When neutral Cu in an interstitial position (Cu_{i}) in La3Si2N3O4 (space group No. 119) (60 atoms per supercell, pure elements as reference) is calculated with r²SCAN+SOC, the formation energy E_f is 5.4 eV.